Simulation summary

formula; system; functional; remark; result
bare (110) face of molybdenum; "reaction C5H14NSi* → CH2* + C4H12NSi* at a full inhibitor layer of (dimethylamino)trimethylsilane (bound by SiMe3(NMe2) → SiC5H14N* + ½ H2; 2.0 per nm²), 1.54 nm² cell"; r2SCAN+rVV10; this method missed its lab check on layers' densities and losses; E_a 0.28 eV
bare (0001) face of ruthenium; "RuO4 adsorbed on a full inhibitor layer of butyltrihydroxysilane (bound by Si(nBu)(OH)3 → SiC4H11O3* + ½ H2; 5.1 per nm²), less one molecule per cell,, 1.57 nm² cell"; transition-state theory on r2SCAN+rVV10; "not checked against measurements; the adsorbed precursor is ionized, so this holds only at about one per cell; the reference layer relaxed to a lower form; with estimated vibrations"; "Arrhenius activation energy E_a,des for desorption of the intact molecule, T = 250 °C 1.16 eV; log10 A (s⁻¹), molecular desorption, 250 °C 15.4; log10 of the rate constant for non-dissociative desorption in s⁻¹ at 150 °C 1.5; log10 of the rate constant for non-dissociative desorption in s⁻¹ at 250 °C 4.2; log10 of the rate constant for non-dissociative desorption in s⁻¹ at 350 °C 6.0"
bare (111) face of copper; "reaction HfCl4 → HfCl3* + Cl* at a full inhibitor layer of butylsilane (bound by SiH3(nBu) → SiC4H11* + ½ H2; 6.1 per nm²), 1.48 nm² cell, gas at 10 Pa"; transition-state theory on optB88-vdW//r2SCAN+rVV10; "not checked against measurements; a surface atom is drawn up, over an unknown barrier; from a constrained structure, not a true saddle; with estimated vibrations"; "E_a(from adsorbed state, 250 °C) in the Arrhenius rate law 4.80 eV; log10 of the forward rate constant from the adsorbed state (s⁻¹) at 250 °C -33.5; log10 of the reaction probability per surface collision at 250 °C -46.7"
pristine TiN(100); "reaction Mo(CO)6 → Mo(CO)5* + CO* at a full inhibitor layer of butanoic acid (bound by nPrCOOH → C4H7O2* + ½ H2; 5.6 per nm²), less one molecule per cell,, 1.78 nm² cell, gas at 10 Pa"; transition-state theory on optB88-vdW//r2SCAN+rVV10; "not checked against measurements; from a constrained structure, not a true saddle; with estimated vibrations"; log10 of the forward rate constant from the adsorbed state (s⁻¹) at 250 °C -4.6